DFT results

a-HfO2 (F coverage: 6.7 nm⁻²), reaction Ru(dmbd)(CO)3 → Ru(dmbd)(CO)2* + CO (Ru(dmbd)(CO)3 = tricarbonyl(2,3-dimethylbutadiene)ruthenium), in-plane cell area 1.19 nm²
functional: HSE06-D3(BJ)//r2SCAN+rVV10
remark: r2SCAN+rVV10 missed its lab check on barriers; one patch of a glass that a learned potential made; the slab has a lower form
ΔE‡ (from the adsorbed state): 1.37 eV
transition-state energy referenced to the reactants at infinite separation: 0.12 eV

clean TiN(100) surface, reaction [CH3S]* + Mo(CO)6 → [CH3S]Mo(CO)5* + CO at a full inhibitor layer of methanethiol (bound by MeSH → CH3S* + ½ H2; 6.2 per nm²), less one molecule per cell,, supercell area 1.78 nm², p_gas = 10 Pa
functional: transition-state theory on r2SCAN+rVV10
remark: not checked against measurements; with estimated vibrations
Arrhenius activation energy Ea with the adsorbed state as initial state, T = 250 °C: 1.39 eV
lg(A/s⁻¹) for the forward reaction of the adsorbed reactant, T = 250 °C: 10.6
lg(k/s⁻¹) for the reaction starting from the adsorbed state, 250 °C: -2.7
log10(k_rev/s⁻¹) at 250 °C: 8.5
decadic logarithm of the reaction probability per incident molecule at 250 °C: -16.6

bare W(110), tricarbonyl(cycloheptatriene)molybdenum adsorbed on a full inhibitor layer of ethanol (bound by EtOH → C2H5O* + ½ H2; 6.7 per nm²), less one molecule per cell,, 1.48 nm² cell, gas at 10 Pa
functional: transition-state theory on rev-vdW-DF2//r2SCAN+rVV10
remark: not checked against measurements; it binds more strongly between the inhibitors; rates may be too high at low temperature; the reference layer relaxed to a lower form; with estimated vibrations
common logarithm of the fraction of sites occupied by the intact molecule at equilibrium at 250 °C, disregarding reactions: -11.7

amorphous SiO2 with 4.1×10¹⁴ OH/cm², reaction O-H* + Ru(acac)3 → O-Ru(acac)2* + Hacac (Ru(acac)3 = tris(acetylacetonato)ruthenium) at a full inhibitor layer of acetic acid (bound by AcOH + OH* → C2H3O2* + H2O; 3.4 per nm²), less one molecule per cell,, supercell area 1.45 nm², p_gas = 10 Pa
functional: transition-state theory on rev-vdW-DF2//r2SCAN+rVV10
remark: not checked against measurements; crowded by its periodic images; from a constrained structure, not a true saddle; one patch of a glass that a learned potential made; the slab has a lower form; the top may be a constrained point on the way into the layer; with estimated vibrations
log10(net TOF / s⁻¹) at 150 °C, without competing reactions: -14.3
log10(net TOF / s⁻¹) at 250 °C, without competing reactions: -12.5
log10(net TOF / s⁻¹) at 350 °C, without competing reactions: -11.3

Cu(111) (clean surface), reaction [C4H9S]* + Ta(NtBu)(NMe2)3 → NMe2* + [C4H9S]Ta(NtBu)(NMe2)2* (Ta(NtBu)(NMe2)3 = (tert-butylimido)tris(dimethylamido)tantalum) at a full inhibitor layer of butanethiol (bound by BuSH → C4H9S* + ½ H2; 6.1 per nm²), less one molecule per cell,, supercell area 1.48 nm², p_gas = 10 Pa
functional: transition-state theory on optB88-vdW//r2SCAN+rVV10
remark: not checked against measurements; a higher saddle may lie on the way; a product has no bond to the surface, and might desorb; a surface atom is drawn up, over an unknown barrier; an inhibitor lifts off the surface, over an unknown barrier; an unconfirmed saddle; includes a rearrangement of the surface; the product can fall back, so it assumes a further step that takes 1 s; the top may be a constrained point on the way into the layer; with estimated vibrations
log10(net TOF / s⁻¹) at 150 °C, without competing reactions: -28.7
log10(net TOF / s⁻¹) at 250 °C, without competing reactions: -26.3
log10(net TOF / s⁻¹) at 350 °C, without competing reactions: -24.6

Ru(0001) (clean surface), reaction Hf(NMe2)4 → C8H23HfN4* + H* (by C-H scission; Hf(NMe2)4 = tetrakis(dimethylamido)hafnium) at a full inhibitor layer of diethyl disulfide (bound by Et2S2 → 2 C2H5S*; 2.5 per nm²), in-plane cell area 1.57 nm²
functional: r2SCAN+rVV10
remark: not checked against measurements; the inhibitors move aside, over an unknown barrier
transition-state energy referenced to the reactants at infinite separation: 0.52 eV
ΔE‡ (from the adsorbed state): 1.21 eV
transition-state energy difference between the inhibited and uninhibited surfaces (inhibited − uninhibited, each at its best site): 4.10 eV
E(adsorbed products) − E(separated reactants): 0.24 eV